Simulation summary

Task: estimate the DFT (PBEsol) result for MgZnCd3O5 (magnesium zinc cadmium oxide) in Cm.
Answer: V/N 14 Å³ per atom

Q: What does DFT (PBEsol) give for the (001) facet of bismuth phosphate (BiPO4) in Cmcm (10.8 Å film)?
A: The electron affinity (EA) is 3.4 eV.

Q: What does LDA+U give for a freestanding sheet of pyrochroite H2MnO2 (3 layers) (remark: not the ground state)?
A: The magnetic moment is 1.0 μB/atom.

Task: estimate the r2SCAN meta-GGA result for a neutral tin vacancy defect (VSn) in SnSiO4 in Cmmm (under -1.5% of biaxial strain in the (010) plane ({110} on the underlying tetragonal axes), 24-atom cell) (remark: doubtful: the moment doesn't fit the electron count, so bands are partly filled on this k-mesh).
Answer: total magnetic moment per cell 2.44 μ_B and largest local spin magnetic moment μ_spin 0.683 μ_B

Task: estimate the HSE06@PBE result for a freestanding sheet of Bi4S3Se3 in C2/m (2 layers).
Answer: calculated bandgap energy 1.0 eV

Q: What does DFT (PBEsol) give for P substituting for Ge (site 1 of 5) in SnGe in Cm (1 in 15)?
A: The average DOS within approximately ±0.4 eV of the Fermi level is 0.218 states/eV per atom.

Q: What does DFT (PBE) give for Ca2BaNSb in P4/mmm?
A: The formation energy is -0.9 eV per atom.

Task: estimate the DFT (PBE) result for VPtSi (vanadium platinum silicide) in F-43m.
Answer: average DOS within approximately ±0.4 eV of the Fermi level 0.793 states/eV per atom, spin polarisation near the Fermi level 85.29 % and largest local spin magnetic moment μ_spin 0.960 μ_B

Task: estimate the DFT (PBE) result for the (010) surface of PtNiSi2 in Pmc21 (17.6 Å film).
Answer: work function Φ 4.7 eV

Task: estimate the r2SCAN meta-GGA result for the (11-20) facet of BeGeAs2 in R3m (3.8 Å film) (remark: doubtful: it includes the strain energy of another functional's geometry).
Answer: surface energy γ 0.6 J/m²

Task: estimate the r2SCAN meta-GGA result for the (10-10) facet of NbCrGe (niobium chromium germanide) in P-62m (5.8 Å film) (remark: doubtful).
Answer: average DOS within approximately ±0.2 eV of the Fermi level 0.882 states/eV per atom

Q: What does r2SCAN meta-GGA give for AlGaPSb in P3m1 (remark: doubtful: it includes the strain energy of another functional's geometry)?
A: The formation energy is -0.3 eV per atom.

Task: estimate the DFT (PBEsol) result for Ti2Ga2SnGe (titanium gallium tin germanide) in P4mm.
Answer: a-axis lattice constant 4.044 angstrom and c-axis length 6.475 angstrom

Task: estimate the DFT (PBE) result for a neutral gallium interstitial (Ga_{i}) in Cu2ScGaO4 (copper scandium gallium oxide) in P-3m1 (32-atom cell, from the pure elements).
Answer: energy of formation 2.4 eV

Task: estimate the PET-OMat-S (machine-learned potential) result for HfTiN (hafnium titanium nitride) in Cmmm.
Answer: bulk modulus B0 193 GPa

Task: estimate the PBE+D3(BJ) result for a freestanding sheet of TiHfS2Se2 in Pm (2 layers).
Answer: mean distance to the closest neighbouring atom 2.493 angstrom, thickness excluding van der Waals radii 9.084 angstrom and mean interlayer spacing ⟨d⟩ 5.894 angstrom